Cu2Ge (No. 62) | WC (remark: doubtful: it includes the strain energy of another functional's geometry) | total energy with respect to the Fm-3m structure -112.4 meV/atom
Fe3Zn (No. 139) | RPA@PBEsol (remark: doubtful: it includes the strain energy of another functional's geometry) | total energy with respect to the Fm-3m structure -1.23 meV/atom
MnCu2Ga (No. 123) | LDA+SOC (remark: not the ground state; doubtful: it includes the strain energy of another functional's geometry) | total energy with respect to the Fm-3m structure 2.59 meV/atom
potassium hexafluoroaluminate (No. 225), Immm starting geometry | DFT-LDA | total energy with respect to the Fm-3m structure 0.01 meV/atom
Ba2LuRuO6 (No. 225), initial space group P-1 | HSE12 (remark: not the ground state; doubtful: it includes the strain energy of another functional's geometry) | total energy with respect to the Fm-3m structure 0.01 meV/atom
RbNa2Bi (No. 63) | vdW-DF-cx (remark: doubtful: it includes the strain energy of another functional's geometry) | total energy with respect to the Fm-3m structure 43.12 meV/atom
Pb2SnTiO6 (No. 160) | DFT-LDA (remark: doubtful: it includes the strain energy of another functional's geometry) | total energy with respect to the Fm-3m structure -11.42 meV/atom
AuPF6 (F-43m) | DFT (r2SCAN) | total energy with respect to the Fm-3m structure -34.68 meV/atom